First-principles data

- iron chloride (FeCl3) in P1, Sn(Fe) center (site 1 of 2), 1-in-8 replacement: vdW-DF-C09 (remark: doubtful: it includes the strain energy of another functional's geometry) ΔE_sub -0.28 eV
- MgSiO3 post-perovskite, As(Mg) center, 1-in-6 replacement: optB86b-vdW (remark: doubtful: it includes the strain energy of another functional's geometry) ΔE_sub 7.66 eV
- MgCd7S4Se4 in P1, Zn substituting for Cd (site 2 of 7), 1 in 14: rVV10 (remark: doubtful: it includes the strain energy of another functional's geometry) ΔE_sub -0.22 eV
- Zn8S5Se3 in Pmm2, Li substituting for Zn (site 4 of 5), 1 in 16: HSE06 (remark: doubtful: it includes the strain energy of another functional's geometry) ΔE_sub 1.00 eV
- HfTa3C2As2 in P3m1, Pb(As) center (next to 3 Hf and 3 Ta), 1-in-8 replacement: TM ΔE_sub 2.76 eV
- LiH2OCl in Pmma, N(O) center, 1-in-8 replacement: r2SCAN+rVV10 ΔE_sub 4.38 eV
- La2Pt3AgGe4 in C222, Zn substituting for Ge (site 3 of 3), 1 in 12: HSE06 ΔE_sub 0.72 eV
- orthorhombic CdP2, B(P) center (site 2 of 2), 1-in-16 replacement: r2SCAN+rVV10 ΔE_sub 1.91 eV
- intermetallic YCu2Zn3 in P6/mmm, Au(Cu) center, 1-in-12 replacement: r2SCAN+SOC (remark: doubtful: it includes the strain energy of another functional's geometry) ΔE_sub -0.61 eV
- high-temperature BaSiO3, Sn(Si) center, 1-in-8 replacement: mBEEF (remark: doubtful: it includes the strain energy of another functional's geometry) ΔE_sub 5.43 eV
- HfS3 in P21/m, Cu substituting for S (site 1 of 3), 1 in 24: r2SCAN+rVV10 (remark: doubtful: it includes the strain energy of another functional's geometry) ΔE_sub 1.18 eV
- strontium aluminum niobium oxide (Sr2AlNbO6) in Fm-3m, In(Nb) center, 1-in-4 replacement: SevenNet-0 (machine-learned potential) ΔE_sub 7.26 eV
- V2MoAu in P4/mmm, Hg substituting for Au, 1 in 8: r2SCAN+D3(BJ)-ATM ΔE_sub 0.62 eV
- intermetallic FeZn2Al6 in P31m, Mg(Zn) center, 1-in-12 replacement: PBEsol ΔE_sub 0.81 eV
- copper gallium bromide (CuGaBr4) in I-4, Cl(Br) center, 1-in-20 replacement: r²SCAN ΔE_sub -0.30 eV
- InGa2N2As in P3m1, Pb substituting for In (site 2 of 2), 1 in 8: PET-OMat-S (machine-learned potential) ΔE_sub 1.80 eV
- intermetallic YAuAl in Pnma, Cd(Au) center, 1-in-8 replacement: MS0 (remark: doubtful: it includes the strain energy of another functional's geometry) ΔE_sub 1.66 eV
- Ti5Ta3N4 in P4mm, W substituting for Ti (site 1 of 5), 1 in 20: r²SCAN ΔE_sub 0.33 eV
- rubidium cadmium germanide (Rb2CdGe) in Cmcm, Si(Ge) center, 1-in-8 replacement: PBEsol ΔE_sub 0.46 eV
- titanium silicide (TiSi2) in C2/c, Pd(Si) center (12-fold site), 1-in-20 replacement: rSCAN (remark: doubtful: it includes the strain energy of another functional's geometry) ΔE_sub 0.12 eV
- intermetallic TaMn2Ga in P4/mmm, Ti(Ta) center, 1-in-8 replacement: GAM (remark: doubtful: it includes the strain energy of another functional's geometry) ΔE_sub -0.72 eV
- intermetallic Ru6NiAl7 in R-3, Ge(Al) center (next to 1 Ni and 7 Ru), 1-in-14 replacement: r²SCAN ΔE_sub 0.57 eV
- GaAl2BAs4 in R3m, Si(Ga) center, 1-in-4 replacement: LDA (remark: doubtful: it includes the strain energy of another functional's geometry) ΔE_sub 1.07 eV
- ScSCl in Pmmn, Sn substituting for Sc, 1 in 8: vdW-DF-cx (remark: doubtful: it includes the strain energy of another functional's geometry) ΔE_sub 4.97 eV